With PET-MAD, on structures that it relaxed and DFT didn't, we obtain for the (010) facet of Ti₃Re₂AuHg (No. 65) (remark: on (010), nearest to Au) a H₂ dissociation barrier starting from the gas-phase molecule, with energies and relaxed structures from a machine-learned interatomic potential of 0.76 eV and a MLIP transition-state energy for H₂ dissociation on MLIP-relaxed structures of 0.76 eV. Calculations on the (111) surface of Li4Ag11Al (I4/mmm) with PET-MAD, on structures that it relaxed and DFT didn't (remark: on (111), next to Ag and Li) yield a H₂ dissociation barrier starting from the gas-phase molecule, with energies and relaxed structures from a machine-learned interatomic potential of 0.76 eV, a MLIP transition-state energy for H₂ dissociation on MLIP-relaxed structures of 0.76 eV and a MLIP energy of adjacent coadsorbed H₂ fragments (MLIP-relaxed structures) of -0.04 eV. With PET-MAD, on structures that it relaxed and DFT didn't, we obtain for the (001) facet of Na₂Ti₅O₁₀ (No. 63) (remark: on (001), next to O and Ti) a H₂ dissociation barrier starting from the gas-phase molecule, with energies and relaxed structures from a machine-learned interatomic potential of 1.92 eV, a dissociation barrier of adsorbed H₂ (MLIP, on MLIP-relaxed structures) of 2.06 eV, a MLIP transition-state energy for H₂ dissociation on MLIP-relaxed structures of 1.92 eV and a MLIP energy of adjacent coadsorbed H₂ fragments (MLIP-relaxed structures) of 1.92 eV. Calculations on the (010) facet of HgZn₃₆Mn₂PtTe₄₀ (No. 6) with PET-MAD, on structures that it relaxed and DFT didn't (remark: on the HgZn2PtTe4 side of (010), nearest to Pt) yield a H₂ dissociation barrier starting from the gas-phase molecule, with energies and relaxed structures from a machine-learned interatomic potential of 0.38 eV and a MLIP transition-state energy for H₂ dissociation on MLIP-relaxed structures of 0.38 eV. Calculations on the (101̄0) facet of Na₃PtAg₂Sn₃ (No. 189) with PET-MAD, on structures that it relaxed and DFT didn't (remark: on (10−10), next to Ag, Na and Sn) yield a H₂ dissociation barrier starting from the gas-phase molecule, with energies and relaxed structures from a machine-learned interatomic potential of 0.60 eV and a MLIP transition-state energy for H₂ dissociation on MLIP-relaxed structures of 0.60 eV.